* Ge(100)-(2×1), with one OH and one H on each dimer, and every OH on the same side of the row, etch step (*Ge)2(*GeH)Ge(OH) + HF(g) → (*Ge)(*GeH)GeF(OH) + *GeH (HF breaking the Ge-Ge back bond), at the Ge that starts bonded to O at 1.80, Ge at 2.44, Ge at 2.45 and Ge at 2.52 Å, whose 2.44 Å bond breaks, 1.28 nm² cell: transition-state theory on rev-vdW-DF2//r²SCAN+rVV10 (remark: r2SCAN+rVV10 missed its lab check on barriers) log₁₀ of the barrier-crossing rate (s⁻¹ per free site) from the gas phase at 250 °C and 1 Torr -6.5, log₁₀ of the barrier-crossing rate (s⁻¹ per free site) from the gas phase at 600 °C and 1 Torr -2.9, log₁₀[k(25 °C)/s⁻¹] for reaction from the adsorbed complex -15.2, log₁₀[k(250 °C)/s⁻¹] for reaction from the adsorbed complex -3.2, log₁₀[k(600 °C)/s⁻¹] for reaction from the adsorbed complex 3.2
* β-Si3N4(0001) surface with 6.0 NH2/nm² and 6.0 NH/nm², reaction N-H* + SiHMe3 → N-SiMe3* + H2 (first ligand exchange), slab area 1.50 nm² per cell: transition-state theory on HSE06-D3(BJ)//r²SCAN+rVV10 (remark: r2SCAN+rVV10 missed its lab check on barriers) log10 of the barrier-crossing rate in s⁻¹ per vacant site from the gas phase at 100 °C and 1 Torr -17.1, log10 of the barrier-crossing rate in s⁻¹ per vacant site from the gas phase at 200 °C and 1 Torr -13.5, log10 of the barrier-crossing rate in s⁻¹ per vacant site from the gas phase at 300 °C and 1 Torr -11.1, log10 of the barrier-crossing rate in s⁻¹ per vacant site from the gas phase at 400 °C and 1 Torr -9.4, log10(kf/s⁻¹) at 100 °C starting from the adsorbed pre-reaction complex -10.5, log10(kf/s⁻¹) at 200 °C starting from the adsorbed pre-reaction complex -5.9
* α-cristobalite SiO2(101) terminated by 4.9 non-geminal single silanol groups per nm², reaction O-Co(iPr-amd)* + H2S → O-Co(SH)* + HiPr-amd (co-reactant's ligand exchange; following O-H* + Co(iPr-amd)2 → O-Co(iPr-amd)* + HiPr-amd; the grafted Co is bonded to one O and one OH of the surface; iPr-amd = N,N'-diisopropylacetamidinato), periodic surface cell, 1.63 nm²: transition-state theory on RPBE//r²SCAN+rVV10 (remark: r2SCAN+rVV10 missed its lab check on barriers; the reference surface isn't in its lowest form; the reference surface relaxed to a lower form) log10 r (r in s⁻¹ per free site), from the gas phase at 1 Torr and 100 °C -1.9, log10 r (r in s⁻¹ per free site), from the gas phase at 1 Torr and 200 °C -1.2, log10 r (r in s⁻¹ per free site), from the gas phase at 1 Torr and 300 °C -0.7, log10 r (r in s⁻¹ per free site), from the gas phase at 1 Torr and 400 °C -0.4
* clean InAs(111)B(2×2) slab, reaction Si2H6(g) → SiH3* + SiH3* (dissociative adsorption) at two atoms of one trimer (bare As and bare As), periodic surface cell, 1.92 nm²: transition-state theory on RPBE//r²SCAN+rVV10 (remark: r2SCAN+rVV10 missed its lab check on barriers) log10 r (r in s⁻¹ per free site), from the gas phase at 1 Torr and 400 °C -12.2, log10 r (r in s⁻¹ per free site), from the gas phase at 1 Torr and 550 °C -9.5, log10 r (r in s⁻¹ per free site), from the gas phase at 1 Torr and 700 °C -7.5
* monolayer MoSe2, etch step ClF3(g) → ClF2 (near the surface, with no covalent bond to it) + F (on 1 Se), where the ClF2 is held as an anion (ClF3 breaking its Cl-F bond), supercell cross-section 1.51 nm²: transition-state theory on r²SCAN+rVV10 (remark: not checked against measurements) log₁₀ of the barrier-crossing rate (s⁻¹ per free site) from the gas phase at 250 °C and 1 Torr 3.7, log₁₀ of the barrier-crossing rate (s⁻¹ per free site) from the gas phase at 600 °C and 1 Torr 3.3, log₁₀[k(25 °C)/s⁻¹] for reaction from the adsorbed complex 9.0, log₁₀[k(250 °C)/s⁻¹] for reaction from the adsorbed complex 10.6, log₁₀[k(600 °C)/s⁻¹] for reaction from the adsorbed complex 11.5
* bare silicon (001) wafer surface, 2×1 reconstructed, reaction B2H6(g) → BH3* + BH3* (dissociative adsorption; the two halves go to opposite ends of two neighbouring dimers) at whichever two nearby dimer atoms give the lowest path (bare Si and bare Si), periodic surface cell, 2.36 nm²: transition-state theory on r²SCAN+rVV10 (remark: this method missed its lab check on barriers) log10 r (r in s⁻¹ per free site), from the gas phase at 1 Torr and 400 °C 4.7, log10 r (r in s⁻¹ per free site), from the gas phase at 1 Torr and 600 °C 4.2, log10 r (r in s⁻¹ per free site), from the gas phase at 1 Torr and 800 °C 3.9, log10 r (r in s⁻¹ per free site), from the gas phase at 1 Torr and 1000 °C 3.7
* α-AlF3(01-12) with one added AlF3 unit, ligand transfer F* + TiCl4 → Cl* + TiFCl3, which hands Cl to the added Al atom (originally bonded to 5 F; already with 1 Cl in place of as many F), 1.92 nm² cell: transition-state theory on ωB97M-V//r²SCAN+rVV10 (remark: r2SCAN+rVV10 missed its lab check on barriers; a higher saddle may lie on the way; a lower path may exist; the barrier may be largely the molecule's release from another site; the products lie above the transition state) log10 r (r in s⁻¹ per free site) from the gas phase at 1 Torr, 350 °C 0.8, log10 of the rate coefficient in s⁻¹ for crossing the activation barrier from the adsorbed state, 150 °C -5.6, log10 of the rate coefficient in s⁻¹ for crossing the activation barrier from the adsorbed state, 250 °C -1.6, log10 of the rate coefficient in s⁻¹ for crossing the activation barrier from the adsorbed state, 350 °C 1.1
* hydrogen-passivated Si0.5Ge0.5(100)-2×1 surface with a single H bonded to every dimer atom, etch step (*Ge)2(*SiH)Ge• + C2F6(g) → (*Ge)2(*SiH)GeF + CF3(CF2)(g) (the dangling bond taking F from C2F6), supercell cross-section 1.22 nm²: transition-state theory on RPBE//r²SCAN+rVV10 (remark: r2SCAN+rVV10 missed its lab check on barriers; one random arrangement of the alloy; semilocal DFT tends to lower or remove radicals' barriers) log₁₀ of the barrier-crossing rate (s⁻¹ per free site) from the gas phase at 25 °C and 1 Torr -18.8, log₁₀ of the barrier-crossing rate (s⁻¹ per free site) from the gas phase at 250 °C and 1 Torr -9.6, log₁₀ of the barrier-crossing rate (s⁻¹ per free site) from the gas phase at 600 °C and 1 Torr -4.5
* hydroxylated (0001) surface of hexagonal La2O3 with 10.0 OH groups per nm², reaction O-Zr(C5H5)(NMe2)2* + H2O → O-Zr(C5H5)(NMe2)(OH)* + HNMe2 (co-reactant's ligand exchange; following O-H* + ZrCp(NMe2)3 → O-Zr(C5H5)(NMe2)2* + HNMe2; the grafted Zr is bonded to one O and one OH of the surface), periodic surface cell, 1.20 nm²: transition-state theory on RPBE//r²SCAN+rVV10 (remark: r2SCAN+rVV10 missed its lab check on barriers; the barrier may be largely the molecule's release from another site) log10 r (r in s⁻¹ per free site), from the gas phase at 1 Torr and 400 °C 1.5, lg(k/s⁻¹), adsorbed state → TS, at 100 °C 9.3, lg(k/s⁻¹), adsorbed state → TS, at 200 °C 10.1